Calculated properties

HSE06 on r2SCAN+rVV10 geometries predicts that a polar o-phase (Pca21) HfO2 (001) film with 3 layers of metal ions and vacuum on both sides (polar axis: c, supercell: 1×2, negative-to-positive face transfer: 1 O²⁻ per 52 Å²) (remark: not checked against measurements) has a ΔE_bulk of the parent phase relative to the m-phase (P21/c) of 72.4 meV per cation.
LDA on r2SCAN+rVV10 geometries predicts that a free-standing (001) slab of tetragonal (P42/nmc) Hf0.5Zr0.5O2 with 2 cation layers (indices based on a 3.6 × 3.6 × 5.2 Å unit cell, Hf and Zr ordered on alternate planes, no adsorbates, symmetry fixed) (remark: not checked against measurements) has a ΔE_bulk of the parent phase relative to the m-phase (P21/c) of 84.5 meV per cation.
r2SCAN on r2SCAN+rVV10 geometries predicts that a free-standing (011) film of 8 cation layers cut from polar orthorhombic (Pca21) ZrO2 (polar axis c, with 1 × (O²⁻ added on the positive face and O²⁻ taken off on the negative face) per 38 Å² cell) (remark: not checked against measurements) has a ΔE_bulk of the parent phase relative to the m-phase (P21/c) of 50.0 meV per cation.